First-principles data

Calculations on WOCl4(ads) → WOCl3(ads) + Cl(ads) on WSi2(112) (tetragonal, Si termination, O precoverage 12.1 nm⁻²) (slab area 1.24 × 10⁻¹⁴ cm² per cell) with rev-vdW-DF2 (remark: the barrier may be far too high, as the path may not begin at the reactant's lowest pose; the surface itself rearranges; the layer rearranges into a higher form than its reference, and a lower one may exist; may include a further rebuilding of the surface; a lower path, on which other bonds change too, may exist) yield a W-Cl distance in the transition state (breaking bond) of 2.62 Å, a magnitude of the transition state's imaginary frequency (rigid slab) of 52 cm-1, a net Bader charge on the adsorbate in the transition state of -1.45 e and a zero-point correction to the forward barrier of 0.00 eV.